Calculated properties

## CsNpOsO6 (Imma, #74)
DFT-r2SCAN results
effective mass of electrons along the crystallographic c axis: 1.5 m0
effective mass of electrons along the crystallographic a axis: 2.9 m0
electron mass parallel to the b-axis: 5.0 m0

## Nd4Si2O7S3 (I4_1/amd, #141)
DFT-r2SCAN results
in-plane electron effective mass m*_ab: 3.4 m0
effective mass of electrons along the crystallographic c axis: 1.1 m0

## Rb3NdBi2Se6 (C2/m, #12)
r2SCAN+rVV10 results
effective mass of electrons along the crystallographic a axis: 0.41 m0
electron mass parallel to the b-axis: 0.45 m0
effective mass of electrons along the ab-plane normal: 4.2 m0

## C8H8O2 (P-1)
r2SCAN+rVV10 results
electron effective mass m_e* at 6° to [101]: 1.2 m0
electron effective mass m_e* at 10° to [10−1]: 2.6 m0
effective electron mass at 4° to the b* axis: 15 m0

## YCrS3 (Pnma, #62)
DFT-r2SCAN results
electron mass parallel to the b-axis: 0.36 m0
effective mass of electrons along the crystallographic a axis: 0.63 m0
effective mass of electrons along the crystallographic c axis: 0.87 m0

## Sr2UO4 (Pbam, #55)
r2SCAN+U results
effective mass of electrons along the crystallographic c axis: 0.55 m0
effective mass of electrons along the crystallographic a axis: 0.90 m0
electron mass parallel to the b-axis: 1.1 m0

## Li2SiSeS2 (Cmc2_1, #36)
DFT-r2SCAN results
effective mass of electrons along the crystallographic c axis: 0.50 m0
effective mass of electrons along the crystallographic a axis: 0.73 m0
electron mass parallel to the b-axis: 0.95 m0

## ordered Hg0.5Zn0.5Se (P-4m2, #115)
r2SCAN+rVV10 results
in-plane electron effective mass m*_ab: 0.047 m0
effective mass of electrons along the crystallographic c axis: 0.076 m0

## RbAcPdO3 (C2/m, #12)
DFT-r2SCAN results
electron mass parallel to the b-axis: 0.17 m0
electron effective mass at 2° from the a axis: 1.8 m0
electron effective mass along a direction 2° from the reciprocal axis c*: 32 m0

## CaLa2CrO6 (P-1)
r2SCAN+U results
electron effective mass at 12° from the a axis: 1.4 m0
electron effective mass m_e* at 11° to [111]: 1.8 m0

## PaOSI (R3m)
r2SCAN+rVV10 results
in-plane electron effective mass m*_ab: 6.8 m0
effective mass of electrons along the crystallographic c axis: 9.5 m0

## Li2MnNpCl8 (P2/m, #10)
r2SCAN+U+rVV10 results
electron mass parallel to the b-axis: 2.9 m0